Computed values

hexagonal tantalum nitride in P-6m2, no. 187, unsupported 3.05-nm-thick nanosheet with (10-10) faces, made, 24 atomic layers, unlike faces with the top one Ta-terminated, 300 K, current along [0001]; r2SCAN (remark: not checked against measurements); conductance per unit width in the ballistic limit: 7.09 G₀/nm; G_ballistic/A: 0.180 ×10¹⁵ S/m²; ratio of ballistic conductance per cross-sectional area to that of the bulk: 7.63; conductivity ratio σ/σ_bulk assuming equal, constant relaxation times: 7.74
near-interface O vacancy in SiO2/Si(111), 2.5 Å into the amorphous SiO2 from interface 2, at a site bonded to 2 Si; r2SCAN (remark: one site in one model; the carrier is trapped on other atoms nearby; its rebonding leaves an atom further out short of a bond; the defect moves or rebonds away from this site; the same calculation in HSE06 missed its lab check); Hubbard U of the defect level, U_eff, with q = +1 as the middle charge state: -2.66 eV
wurtzite AlN with Be on 12.5% of the cation sites and Ti on 12.5% of the cation sites, stress-free, one quasi-random Al36Be6Ti6N48 cell, uniform polarization reversal through the layered hexagonal structure; r2SCAN+rVV10 (remark: not checked against measurements); polarization reversal barrier: 146.9 meV per formula unit; ΔE(reversed − initial), same dopant site occupancy: -1.0 meV per formula unit; half the switched polarization along c: 129.9 μC cm⁻²
ligand-exchange equilibrium [Pb(C2H3N3)(H2O)5]²⁺ + C2H3N3 ⇌ [Pb(C2H3N3)2(H2O)3]²⁺ + 2 H2O in water, ligand, in any protonation state: 1,2,4-triazole; ωB97M-V/SMD//B3LYP-D4 with no outer waters (remark: this method missed its lab check; the method's mean absolute error on like measurements is 9.3 log units); log₁₀ K_bind (25 °C): -0.8; standard free energy of reaction (ΔG°_r, 25 °C): 4.4 kJ/mol
wurtzite AlN in P63mc, O on N's site next to Ti on Al's site, charge +1, spin 1/2, about Cs symmetry, nucleus: Al with 3 N at 1.85 to 1.88 Å and 1 O at 1.93 Å, 3.08 Å from the atom with the most spin; HSE06 (remark: the isotropic part lacks core polarization); aluminum-27 A-tensor principal value closest to zero: 3.56 MHz; intermediate-magnitude principal value of the ²⁷Al hyperfine tensor: 3.79 MHz; aluminum-27 A-tensor principal value with the largest magnitude: 5.26 MHz
ruthenium interstitial in amorphous La2O3, mean over cells' lowest sites; r2SCAN (remark: not checked against measurements; a learned potential made the glass); transition level ε(4+/3+) measured from the VBM: 0.97 eV
outward hopping of B atoms at the stepped (211) facet of Ir, 1.4 B atoms/nm², from its most stable site 2.15 to 4.3 Å deep to that up to 2.15 Å deep; RPBE + harmonic transition-state theory on rescaled rev-vdW-DF2 geometries and vibrations (remark: not checked against measurements); rate constant at 200 °C expressed as log₁₀(k/s⁻¹): -3.5; rate constant at 300 °C expressed as log₁₀(k/s⁻¹): -0.6; rate constant at 400 °C expressed as log₁₀(k/s⁻¹): 1.5
amorphous In-Ga oxide (In:Ga = 1:5), O atom (bonded to 1 In and 2 Ga; 2.88 Å from the defect) at an O vacancy holding one H (charge +1; as H on metal; the missing O was bonded to 3 Ga; nearest metals Ga at 1.9 Å, Ga at 2.1 Å, Ga at 2.4 Å, Ga at 3.4 Å and Ga at 3.6 Å); LAK on r2SCAN geometries (remark: such values missed their lab check; a learned potential made the glass; includes a lasting rearrangement of the glass); C_Q(¹⁷O): 5.95 MHz
α-cristobalite SiO2(101) with 4.9 single silanols per nm², reaction O-H* + O-Mg(C5H5)* → (O)2Mg* + CpH (later ligand exchange; following O-H* + MgCp2 → O-Mg(C5H5)* + CpH; the grafted Mg is bonded to one O and one OH of the surface), 1.63 nm² cell; r2SCAN+rVV10; zero-point vibrational energy correction to the activation barrier: -0.13 eV
W substituting for Si at the (131) twin boundary in C54 TiSi2, 1.37 solute atoms per nm², with a the shortest axis and c the longest; r2SCAN; minimum W–Si separation: 2.43 angstrom; minimum W–Ti separation: 2.71 angstrom; Bader charge of the W solute: -0.11 e; change in grain boundary normal expansion with respect to the clean boundary: 0.11 angstrom
bare (0001)-oriented β-Si3N4 surface, N atom (in C6H17N2Si; bonded to 2 C and Si, and to Si of the surface; N-C 1.50 Å, N-Si 2.06 Å, N-surface Si 1.81 Å) of reacted SiMe2(NMe2)2 (split into C6H17N2Si (on N and Si) and H (on N)), coverage 0.67 per nm²; r2SCAN+rVV10 (remark: the surface is metastable, as it has a lower form; other products may be lower); height above the topmost non-hydrogen atom of the adsorbate-free surface: 1.4 angstrom
3C-silicon carbide, H at an interstitial site neighboring a C-on-Si antisite defect, 3C polytype, charge 0, spin 1/2, about C3v symmetry, nucleus: C with 1 H at 1.09 Å and 3 Si at 1.85 Å, 2.74 Å from the atom with the most spin; PBEsol on HSE06 geometries; isotropic ¹³C hyperfine coupling constant: 39.2 MHz; dipolar part of the ¹³C hyperfine interaction, (A∥ − A_iso)/2: 2.51 MHz; Voronoi atomic spin population ρ: 0.023 electrons
gaseous V(NHMe)4, name: tetrakis(methylamido)vanadium; binary-encounter-Bethe (BEB) theory on G0W0 levels//ωB97X-D3(BJ) (remark: not checked against measurements); electron-impact total ionization cross section (TICS) at 50 eV: 27.2 Å²; electron-impact total ionization cross section (TICS) at 70 eV: 28.7 Å²; electron-impact total ionization cross section (TICS) at 100 eV: 28.0 Å²; electron-impact total ionization cross section (TICS) at 200 eV: 22.4 Å²; electron-impact total ionization cross section (TICS) at 500 eV: 13.2 Å²; electron-impact total ionization cross section (TICS) at 1000 eV: 8.03 Å²
pristine W(110), surface W atom (bonded to H and 10 W, and to C of the adsorbate; level with the adsorbate-free surface's top heavy atom; one of 2 alike) beside the adsorbed product of the step NMe2* → NMe* + CH3* (earlier: NMe2 is adsorbed alone), coverage 0.88 per nm²; r2SCAN on r2SCAN+rVV10 geometries (remark: the product may have lower forms); ground-state QTAIM charge of W: 0.11 e; Bader charge of W with the core hole (hole charge included): -0.46 e
short-circuited TiN(111)/Al0.67Sc0.33N(0001)/TiN(111) capacitor with a wurtzite film and Ti-terminated electrodes, 8 cation planes thick, ordered alloy with zigzag chains of the rarer cation, rock-salt TiN strained to fit the film, abrupt single-domain model, with W in place of the metal of the electrode's first plane at its top interface, polarized toward the top interface, at the interface that the polarization points away from; r2SCAN+rVV10 (remark: not checked against measurements; the electrode is strained by up to 5.6%; an electrode reconstructed); density of atomic contacts across the interface between film-side Sc and electrode-side Ti: 14.5 per nm²; shortest distance from a film scandium atom to an electrode titanium atom: 2.69 angstrom; average Sc–Ti contact length (Sc in the film, Ti in the electrode): 3.18 angstrom
fluorinated monoclinic HfO2(-111), with 18.3 F per nm², after adding 6.1 HF per nm², one impact of a neutral 50 eV Ar atom, incident along the normal, aimed at a point 0.1 Å from the highest Hf atom, on a line that passes 1.11 Å from F 1.6 Å above the top and 1.72 Å from F 1.2 Å above the top, slab at 0 K, depths below the host's highest atom, negative above it; r2SCAN molecular dynamics (remark: one trajectory, not a mean); projectile depth after 0.8 fs: -4.60 angstrom; projectile depth after 5 fs: -3.95 angstrom; projectile depth after 9.2 fs: -3.30 angstrom; projectile depth after 13.6 fs: -2.65 angstrom; projectile depth after 18.5 fs: -2.02 angstrom; projectile depth after 25.2 fs: -1.46 angstrom